Computed values

Bi2InS4Cl (C2/m), (010) surface, 7.8 Å film / r2SCAN+rVV10 / ionization energy: 6.6 eV
GeSi2(001) surface (No. 141), 12.4 Å film, hydrogen-capped / HSE / calculated lowest direct band-gap energy E_dir: 1.540 eV
Ti-Mo compound TiMo8 (No. 12) / MACE-MPA-0 (machine-learned potential) / Hill-averaged shear modulus GH: 104.7 GPa / Hill-averaged Young's modulus: 280.5 GPa / Poisson's ratio νH in the Hill approximation: 0.340 / aggregate compressional wave velocity VP: 6.712 km s⁻¹ / transverse acoustic velocity vT in polycrystalline form: 3.306 km s⁻¹ / elastic Debye temperature θD: 441.3 K
Mg-Sn compound MgSn3 (No. 139), neutral Mg vacancy defect (VMg), 32-atom cell / HSE / average DOS within approximately ±0.4 eV of the Fermi level: 0.466 states/eV per atom
Fe2Ir3 (R-3m), (10-11) surface, 6.9 Å film / r²SCAN / vacuum work function: 4.9 eV
NbCo7 (Fm-3m) / r²SCAN / average DOS within approximately ±0.4 eV of the Fermi level: 0.802 states/eV per atom / spin polarization P close to the Fermi level: -61.79 % / maximum site-projected spin moment: 2.080 μB
MnB2TiO6 (R-3), Al substituting for B, 12.5% Al / PBEsol+DMFT / largest persistent d-electron local moment in the paramagnet: 4.855 μB / instantaneous d-shell moment (maximum over sites): 4.870 μB
ZnTe (P-3m1), neutral Zn-on-Te antisite, 36-atom cell, Zn-rich / vdW-DF3-opt2 (remark: doubtful: it includes the strain energy of another functional's geometry) / E_form: 2.0 eV
Fe-Zn compound FeZn (No. 123), (110) surface plane, 10.7 Å film / r2SCAN+rVV10 / magnetic moment: 1.3 Bohr magnetons per atom
W-Rh-Pt compound WRhPt (No. 107) / vdW-DF2 (remark: doubtful: it includes the strain energy of another functional's geometry) / heat of formation: -0.1 eV atom⁻¹
Ta-W-Mo compound Ta3WMo2 (No. 65), (100) surface plane, 9.2 Å film / HSE / vacuum work function: 4.9 eV
Hf4O (Fdd2), (010) surface, 13.9 Å film / GGA-PBEsol / average DOS within approximately ±0.2 eV of the Fermi level: 0.833 states/eV per atom
NbPt2 (Immm), Pb substituting for Nb, 1 in 9 / optB88-vdW (remark: doubtful: it includes the strain energy of another functional's geometry) / substitution energy E_sub: 3.7 eV
Ta-V-W compound Ta3VW4 (No. 123) / r2SCAN+D3(BJ)-ATM+SOC / average DOS within approximately ±0.2 eV of the Fermi level: 0.758 states/eV per atom
BiBa4TeO (No. 11), neutral Bi vacancy defect (VBi), 28-atom cell / GGA-PBEsol / average DOS within approximately ±0.4 eV of the Fermi level: 0.766 states/eV per atom
CdHg5Se6 (P31m) / GGA-PBEsol / volume: 29 Å3/atom